Within r2SCAN+D3(BJ)+SOC, Hg2Ag3 (space group C2/m) (on the lattice of Au2Ag3) is found to have a density of states N(E) averaged over approximately EF ± 0.2 eV of 0.250 states/eV per atom.